{"formula": "Ga2AlN2P", "sg": "P3m1", "xc": "MACE-MPA-0 (machine-learned potential)", "volume [Å³/atom]": 13.9}
{"formula": "SnBiSbS₄", "case": "nanosheet", "xc": "r2SCAN meta-GGA", "remark": "doubtful", "electron affinity [eV]": 5.18}
{"formula": "NaBS2", "sg": "Pmc21", "xc": "rev-vdW-DF2", "density [g/cm³]": 1.907, "mean distance to the nearest neighbour [Å]": 2.042, "lattice constant a [Å]": 3.203, "lattice constant b [Å]": 4.302, "lattice constant c [Å]": 12.37, "mean distance from the Na site to its 5 nearest neighbours [Å]": 2.757}
{"formula": "InSbTe3", "sg": "R3m", "xc": "r2SCAN+rVV10", "remark": "doubtful", "density of states within about 0.2 eV of the Fermi level [states/eV per atom]": 0.111}
{"formula": "BaSrNbZrO₆", "sg": "Pmmm", "xc": "r2SCAN meta-GGA", "volume [Å³/atom]": 14.0}
{"formula": "SmRu₃Si₂", "sg": "P6/mmm", "xc": "MACE-MPA-0 (machine-learned potential)", "formation energy [eV/atom]": -0.66}
{"formula": "NaLiS₂", "sg": "P6₃/mmc", "case": "-1.6% axial strain in the [11̄00] direction", "xc": "DFT (PBE)", "electron effective mass [m_e]": 0.38}
{"formula": "GeSi₃O₈", "sg": "Immm", "xc": "DFT (PBEsol)", "longest distance from Si to its first shell of neighbours [Å]": 1.867}
{"formula": "Zr2CN", "sg": "P4/mmm", "xc": "PET-MAD-S 1.6 (machine-learned potential)", "formation energy [eV/atom]": -1.57}
{"formula": "Nb₃AsP₂", "sg": "C2", "xc": "DFT (PBEsol)", "formation energy [eV/atom]": -0.98}
{"formula": "MoCrB4", "sg": "P6/mmm", "case": "+2.25% uniaxial strain along [1-100], other dimensions held", "xc": "DFT (PBEsol)", "magnetic moment [μB/atom]": 0.00}
{"formula": "MoTe2", "case": "sheet, +1% biaxial strain in its plane", "xc": "HSE06 hybrid DFT", "electron affinity [eV]": 3.57}